DFT results

formula & space group & system & method & result \\
\hline
Mg$_6$CuSn & Amm2 & +2% equibiaxial strain in (001) & DFT-PBE & distance from Cu to its farthest first-shell neighbor 3.472 Å; strain perpendicular to the (001) plane -2.416 % \\
CuNi & P$\bar{6}$m2 & at 5 GPa & LDA (VWN) & ⟨v$_F$⟩ 3.389 10⁵ m/s \\